First-principles data

Crystal & Symmetry & Method & Remark & Magnetic moment [μB per atom] \\
\hline
calcium iridium germanide (Ca₃Ir₄Ge₄) & I4̄3m, no. 217 & DFT (r2SCAN) & - & 0.00 \\
RbSc₂I₂F₅ & I4/mmm, no. 139 & r2SCAN+rVV10 & - & 0.00 \\
potassium nickel fluoride (K₄Ni₃F₁₂) & I4/mmm, no. 139 & r2SCAN+U & the magnetic order is undecided & 0.00 \\
copper chromium bromide (CuCrBr₅) & C2/m, no. 12 & r2SCAN+rVV10 & - & 0.00 \\
KAg₂SI & Fmm2, no. 42 & r2SCAN+rVV10 & - & 0.00 \\
Li3(CN2)(N3) & R3m & DFT (r2SCAN) & - & 0.00 \\
platinum thallium antimonide (Pt₃Tl₂Sb) & P6̄m2, no. 187 & r2SCAN+rVV10 & - & 0.00 \\
β-TeI & C2/m, no. 12 & r2SCAN+D4 & - & 0.00 \\
Bi₂TeI & R3̄m, no. 166 & rev-vdW-DF2 & - & 0.00 \\
cesium ruthenium oxide (CsRuO₃) & P6̄m2, no. 187 & DFT (r2SCAN) & - & 0.00 \\
intermetallic Zr₂Nb₃Ga₃Sn & P6₃/mcm, no. 193 & DFT (PBE) & - & 0.00 \\
calcium thorium fluoride (CaThF₄) & P4/mmm, no. 123 & DFT (r2SCAN) & - & 0.00 \\
BaIn2SiS6 & Cc & r2SCAN+rVV10 & - & 0.00 \\
lithium beryllium chloride (Li₂BeCl₄) & I4̄2m, no. 121 & HSEsol & - & 0.00 \\
Mn₂ThSi₄O₁₂ & P4/nbm, no. 125 & r2SCAN+U+rVV10 & - & 0.00 \\
Mn7V4O16(OH)3 & P63mc & r2SCAN+U+rVV10 & the magnetic order is undecided & 1.03 \\